DFT results

According to hybrid DFT (HSE06), Zn(Ga)-W(In) in monoclinic IGZO (InGaZnO4) (P2/m) (Ga and Zn ordered in rows, charge 0, spin 1, on the In site with 6 O at a mean 2.19 Å, about Cs symmetry, nucleus: W with 6 O at 2.02 to 2.14 Å, part of the defect and with the most spin) (remark: transition-metal guests' couplings missed their lab check; sensitive to the k-mesh; much of the isotropic part may be the PAW potential's error; the PAW potential made test molecules' isotropic parts too large; rough, as it's sensitive to the k-mesh; the orbital term is left out, and may be large; the isotropic part lacks core polarization; in a test radical the isotropic part was over 25% off the all-electron value) has an A_iso(¹⁸³W) of -93.2 MHz.